Simulation summary

Task: estimate the PBEsol result for TaMoZr<sub>2</sub>Si<sub>4</sub> [Pmmm, #47] (at 2.5 GPa).
Answer: volume 15.8 Å³/atom